When RuF5 + SiCl2 → Ru(SiCl2F)F4 (insertion, gas phase) is calculated with ωB97M-V//ωB97X-D3(BJ) (remark: this method missed its lab check on transition metals' reaction enthalpies; a species has a lower, rearranged form), the ΔH$_{rxn}$ at 298 K is -430.2 kJ/mol, the reaction Gibbs energy Δ$_{r}$G at 100 °C and 1 bar is -370.1 kJ/mol, the reaction Gibbs energy Δ$_{r}$G at 200 °C and 1 bar is -352.9 kJ/mol, the reaction Gibbs energy Δ$_{r}$G at 300 °C and 1 bar is -335.7 kJ/mol and the reaction Gibbs energy Δ$_{r}$G at 400 °C and 1 bar is -318.5 kJ/mol.
We ran HISS on an O vacancy near the o-HfO$_{2}$(100)/a-Al$_{2}$O$_{3}$ interface (a-Al$_{2}$O$_{3}$ side, 4.2 Å from interface 1, site with 3 Al nearest neighbors) (remark: one site in one model; not converged with the cell's size; a lower structure may be missing; the same calculation in HSE06 missed its lab check) and found that its trap level E$_{t}$(+2/0) referenced to E$_{V}$ of orthorhombic HfO$_{2}$ is 4.39 eV.
When one Kr atom in vitreous ZrSiO$_{4}$ (at one cell's bottleneck, in a ring of 3 Zr, 2 Si and 5 O atoms, centred 2.14 Å from the nearest atom of the undisturbed glass, closest contact Kr to O 2.56 Å) is calculated with r2SCAN+rVV10 (remark: not checked against measurements; a learned potential made the glass; bonds of the glass change), the E$_{TS}$ − E$_{gas}$ for permeation (TS: highest point of the easiest path through the glass, gas: free-gas reference state) is 3.21 eV, the E$_{a}$ for diffusion (highest transition state on the easiest route through the glass vs. the most stable site) is 2.65 eV and the zero-point energy (ZPE) correction to the energy barrier for permeation is 0.02 eV.
We ran r2SCAN with semicore states on an O atom (bonded to 2 In and 1 Ga at 1.82 to 2.19 Å) in amorphous multicomponent oxide with In, Ga and Zn cations in a mole ratio of 3:1:1 (quenched, defect-free, sample ID 7) (remark: such values missed their lab check; a learned potential made the glass) and found that its nuclear quadrupole coupling constant C_Q of ¹⁷O is 3.77 MHz.
We ran RPBE ΔSCF on r2SCAN+rVV10 geometries on a C atom (bonded to H, 2 C and Ru; one of 4 alike) of intact adsorbed Ru(EtCp)2 on uncovered (110) face of molybdenum (areal coverage of 0.89 per square nanometer) (remark: not checked against measurements; partly dissociated, with a bond stretched by over 18%; a charge-transfer final state, so the main line may lie higher) and found that its core-level C 1s binding-energy shift (relative to C bonded to H, 2 C and Ru in gaseous Ru(EtCp)2, a mean over 4 such atoms, after adding the adsorbate-free surface's work function) is -0.66 eV.
When N on O's site in Dy2O3 (space group Ia-3) (with the pure elements as reservoirs) is calculated with HSE06 (remark: the guest's 4f shell is frozen; not checked against measurements), the defect formation energy of the +4 charge state for E$_{F}$ at the valence band edge is -0.09 eV.
When a manganese interstitial in Al$_{4}$Sb$_{3}$As (space group P$\bar{4}$3m, no. 215) (atomically ordered alloy) is calculated with HSE06, the d$_{min}$(Mn–Al), q = +2 is 2.84 Å, the d$_{min}$(Mn–Al), q = +1 is 2.71 Å and the d$_{min}$(Mn–Al), q = 0 is 2.76 Å.
We ran PBEsol on r2SCAN geometries on a gold atom occupying an aluminum lattice site in AlIr (space group Pm$\bar{3}$m, no. 221) (remark: not checked against measurements; may not be converged with the cell's size) and found that its Au impurity formation energy, referenced to bulk Au and bulk Al is 2.78 eV.
When interstitial Rh in β-Si3N4 (space group P63/m) (charge -2, spin 1/2, about C3h symmetry, nucleus: Si with 4 N at 1.77 to 1.85 Å and 1 Rh at 2.47 Å, 2.47 Å from the atom with the most spin, mean of 3 alike) is calculated with DD-PBE0 on HSE06 geometries (remark: this charge is never the stable one; the isotropic part lacks core polarization), the Si-29 contact hyperfine constant is -36.5 MHz and the anisotropic ²⁹Si hyperfine constant b (A∥ = a + 2b) is -7.07 MHz.
We ran rev-vdW-DF2 on an ordered monolayer of the carboxylic acid C3H6O2 (R-COOH → RCOO* + ½ H2, R = ethyl) on clean Al(111) single-crystal surface (4.15 molecules per square nanometre, with 2 in the computational cell) (remark: not checked against measurements) and found that its work function of the surface without the monolayer is 4.23 eV.
When sulfur interstitial in the subsurface region of Rh(110) (S coverage of 1.6 atoms/nm², most favorable site at most 2.15 Å beneath the surface) is calculated with rev-vdW-DF2 (remark: a host atom moved far off its site), the S height above the topmost atoms of the clean surface is -1.76 Å, the d$_{min}$(S–Rh) is 2.12 Å and the QTAIM charge of S is -0.15 e.
When an O atom (bonded to 4 Zn; 3.05 Å from the defect) at an O vacancy holding one H (charge +1; as H on metal; the missing O was bonded to 4 Zn; nearest metals Zn at 1.9 Å, Zn at 1.9 Å, Zn at 2.1 Å, Zn at 2.6 Å and Zn at 3.2 Å) in amorphous indium zinc oxide with an atomic In:Zn ratio of 1:5 is calculated with HSE06 on r2SCAN geometries (remark: such values missed their lab check; a learned potential made the glass), the nuclear quadrupole coupling constant C_Q of ¹⁷O is -2.25 MHz.